RhRu<sub>2</sub> (Cmcm), -3% biaxial strain in the (100) plane; r²SCAN (remark: doubtful); longest center-to-vertex distance in the Rh coordination polyhedron: 2.763 Å